clean c-TaN(100) with a distorted structure, surface Ta atom (bonded to H and 5 N; 0.7 Å below the adsorbate-free surface's top heavy atom) beside intact adsorbed SiHMe3, coverage 0.65 per nm²; r2SCAN on r2SCAN+rVV10 geometries (remark: the thin slab distorts; the surface is metastable, as it has a lower form; at best metastable, as a reacted form is lower); net Bader charge of the tantalum atom in the ground state 1.81 e; final-state Bader charge of Ta, including the core-hole charge 1.31 e
RuSi (Pm-3m), Ta on Ru's site; r2SCAN; partial charge on tantalum from Bader analysis 0.72 e; μ(Ta) 0 μB; relaxation volume 5.3 Å3; shortest Ta-Si interatomic distance 2.55 Å; shortest Ta-Ru interatomic distance 3.00 Å
Pd₂Si (palladium silicide) (P6̄2m), interstitial Ta diffusion; r2SCAN; Bader charge of Ta in the lowest-energy configuration 1.32 e; μ(Ta) in the lowest-energy state 0 μB; ΔV_rel (ground state) 21.0 Å3; d_min(Ta-Pd) in the lowest-energy configuration 2.51 Å; d_min(Ta-Si) in the lowest-energy configuration 2.58 Å
clean Ta(110) surface, surface Ta atom (bonded to 10 Ta, and to Ga of the adsorbate; level with the adsorbate-free surface's top heavy atom; one of 2 alike) beside reacted GaMe3 (split into CH3Ga (on Ta) and 2 × CH3 (on Ta)), coverage 0.81 per nm²; r2SCAN on r2SCAN+rVV10 geometries (remark: other products may be lower); net Bader charge of the tantalum atom in the ground state -0.06 e; final-state Bader charge of Ta, including the core-hole charge -0.80 e; max–min spread in initial-state Ta 4f7/2 chemical shifts among like atoms 0.22 eV
bare Ge(100), with buckled dimers (p(2×2)), Ta atom (in C8H24N4Ta; bonded to 4 N, and to Ge of the surface) of the adsorbed product of the step Ta(NMe2)5 → Ta(NMe2)4* + NMe2*, coverage 0.78 per nm²; r2SCAN on r2SCAN+rVV10 geometries (remark: the product may have lower forms); net Bader charge of the tantalum atom in the ground state 2.32 e
monoclinic ZrO₂ (P2₁/c), Si_Zr-Ta_Zr pair, charge -1, atom: Ta with 7 O at 1.98 to 2.23 Å, part of the defect; r2SCAN; net Bader charge on Ta in the ground state 2.90 e
HfZrO4 (Pc), N on O's site next to Ta on Hf's site, polar orthorhombic phase, Hf and Zr in alternate (001) planes, charge 0, on the O site with 2 Hf at 2.13 to 2.25 Å and 2 Zr at 2.13 to 2.26 Å, atom: Ta with 1 N at 1.97 Å and 6 O at 1.98 to 2.22 Å, part of the defect; r2SCAN; net Bader charge on Ta in the ground state 2.85 e
HfC (Fm-3m), Ta migration by the interstitial mechanism; r2SCAN; Bader atomic charge of tantalum in the transition-state configuration 1.25 e; μ(Ta) at the transition state 0 μB; saddle-point relaxation volume 29.4 Å3; shortest Ta–C separation in the transition-state geometry 1.98 Å; shortest Ta–Hf separation in the transition-state geometry 2.29 Å
substitutional Ta on the Ru site in amorphous Ru₄₆W₂₈N₂₆, mean over sites; r2SCAN (remark: a learned potential made the glass); atoms-in-molecules (AIM) charge on Ta 1.52 e; atomic volume of Ta from Bader analysis 12.4 Å3; Ta magmom 0 μB; shortest interatomic distance from Ta 2.02 Å
2H-WS₂ (P6₃/mmc), Ta_W-V_W pair, 2H polytype, at the measured lattice, charge -1, atom: Ta with 6 S at 2.40 to 2.46 Å and 1 W at 3.05 Å, part of the defect; r2SCAN; net Bader charge on Ta in the ground state 1.80 e
clean (001) face of TiSi₂ in the C54 structure, Ta atom (bonded to 5 N) of intact adsorbed Ta(NMe2)5, coverage 0.64 per nm²; r2SCAN on r2SCAN+rVV10 geometries (remark: the thin slab distorts; the surface is metastable, as it has a lower form; at best metastable, as a reacted form is lower); net Bader charge of the tantalum atom in the ground state 2.56 e